Computed values

MnFe2Ni3 in P4/nmm, (101) surface, 9.9 Å film
functional: DFT-PBEsol
surface energy γ: 2.9 J/m^2

AlVO3 (100) surface in P2_1/m, #11, film 4.9 angstroms in thickness
functional: PBEsol+U
remark: not the ground state; doubtful: it includes the strain energy of another functional's geometry
surface energy γ: 1.8 J/m^2

SnLiCsCl6 (11-20) surface in P312, #149, film 6.5 angstroms in thickness
functional: hybrid DFT (HSE06)
surface energy γ: 0.1 J/m^2

Ga3ZnCa (100) surface in I-4m2, #119, film 8.3 angstroms in thickness
functional: DFT (LDA)
remark: doubtful: it includes the strain energy of another functional's geometry
surface energy γ: 1.1 J/m^2

InGa4NAs4 in R3m, (11-20) surface, 7.8 Å film
functional: DFT-PBEsol
surface energy γ: 0.6 J/m^2

NbTiO4 (100) surface in Pmma, #51, film 7.8 angstroms in thickness
functional: DFT-PBEsol
surface energy γ: 0.5 J/m^2

Al4Ni2RhIr (11-20) surface in R-3m, #166, film 10.4 angstroms in thickness
functional: r²SCAN+rVV10
surface energy γ: 1.9 J/m^2

TiAu3Zn2 in P4/mmm, (110) surface, 6.5 Å film
functional: PET-OMat-S (machine-learned potential)
surface energy γ: 1.0 J/m^2